Computed values

Compound  Case  Theory  Remark  Result
F/α-cristobalite SiO2(101) at a coverage of 4.9 nm⁻²  etch step (*O)3SiF + H(g) → (*O)2SiHF + *O• (H• breaking the Si-O back bond, from the Si side), computational cell spanning 1.63 nm² in the surface plane  r2SCAN+rVV10  the saddle may be that of another motion  change in outward dipole moment per cell from the initial surface to the transition state 0.03 e Å
Cl-passivated Si(111)  reaction GeCl2(g) + Cl* → GeCl3* (insertion in a surface bond) at a surface Si atom, calculated in a cell of 1.15 square nanometers  r2SCAN+rVV10  -  change in outward dipole moment per cell from the initial surface to the transition state -0.24 e Å; Hirshfeld partial charge of the reacting Si at the TS 0.08 e; Hirshfeld partial charge of the reacting Cl at the TS -0.06 e; Hirshfeld partial charge of the reacting Ge at the TS 0.25 e; change in the cell's outward dipole (with the products adsorbed, from the surface before the step) -0.24 e Å